Computed values

| compound | space group | method | result |
|---|---|---|---|
| SrNi2(PO4)2 | R-3 | r²SCAN+U | single-crystal elastic constant C15 1.5 GPa |
| UAu2Si2 | P4/nmm | DFT-r2SCAN | DOS at the Fermi level 0.44 per eV per atom |